First-principles data

Cd32O31F (Pm-3m) (spin-restricted) was studied in r2SCAN+rVV10, where its E_form equals -1.33 eV per atom. Within DFT (r2SCAN), K2Ca9Ni6Ru18P24 (C222) is found to have a computed bandgap energy of 0.00 eV. Within r2SCAN+rVV10, Al3SbBr6 (P21) is found to have a magnetic moment per atom of 0.00 μ_B/atom. Within DFT (r2SCAN), Ca3ZnO4 (P2/m) is found to have a magnetic moment per atom of 0.00 μ_B/atom. Within DFT (r2SCAN), CuAlCr4Te8 (F-43m) is found to have a calculated density of 5.97 g/cm³, a formation energy with respect to competing phases of -2 meV atom⁻¹ and a cohesive energy Ec of 3.28 eV per atom. Ag8NbP7N16 (P-4) was studied in r2SCANh, where its E_form equals -0.22 eV per atom. TiTaC (P-1) was studied in DFT (PBEsol), where its calculated density equals 10.09 g/cm³, its formation energy with respect to competing phases equals 32 meV atom⁻¹ and its total density of states (TDOS) at EF equals 0.57 per eV per atom. Within r2SCAN+rVV10, CdRh2Se4 (Fd-3m) is found to have a modulus of rigidity (G) of 30 GPa and a Young's modulus E of 82 GPa.